tolovkite (IrSbS) | r2SCAN, on the structure from r2SCAN, of the electrons alone, at long wavelengths | r2SCAN refractive index 3.821 | Δn (r2SCAN) 0.000
K₂Ag₂SiS₄ [Fddd, no. 70] | r2SCAN, on the structure from r2SCAN+rVV10, of the electrons alone | r2SCAN refractive index 2.136 | Δn (r2SCAN) 0.151
NaZnP [Pnma, no. 62] | r2SCAN, on the structure from LAK, of the electrons alone, at long wavelengths | r2SCAN refractive index 3.053 | Δn (r2SCAN) 0.252
CuAlSi₂As₄ [I4̄, no. 82] | r2SCAN, on the structure from HSEsol, of the electrons alone, at long wavelengths | r2SCAN refractive index 3.436 | Δn (r2SCAN) 0.048
Tl₂Lu₃AsSe₄ [R3̄m, no. 166] | r2SCAN, on the structure from r2SCAN+rVV10, of the electrons alone | r2SCAN refractive index 2.933 | Δn (r2SCAN) 0.069
MgAu(CN)₃ [P2₁/m, no. 11] | r2SCAN, on the structure from r2SCAN, of the electrons alone, at long wavelengths | r2SCAN refractive index 1.858 | Δn (r2SCAN) 0.113
B₄PS₃ [P2/m, no. 10] | r2SCAN, on the structure from HSE06, of the electrons alone, at long wavelengths | r2SCAN refractive index 2.511 | Δn (r2SCAN) 0.413
enargite-type Cu₃PS₄ | r2SCAN, on the structure from HSE06, of the electrons alone, at long wavelengths | r2SCAN refractive index 2.862 | Δn (r2SCAN) 0.075